First-principles data

gaseous OsOF3⁺, cation of: trifluorooxoosmium by ωB97M-V//ωB97X-D3(BJ) -> ground state multiplicity M 3
amorphous InGaZnO_x (In/Ga/Zn molar ratio 1/1/2), O atom (bonded to 2 In and 2 Zn; 2.50 Å from the defect) at interstitial H (charge -1; as H on metal; nearest metals Zn at 1.8 Å, In at 1.9 Å, Zn at 2.9 Å, Ga at 3.0 Å and Zn at 3.2 Å) by HSE06 on r²SCAN geometries (remark: such values missed their lab check; a learned potential made the glass; usually not the lowest form at this charge) -> NQCC C_Q for ¹⁷O 3.09 MHz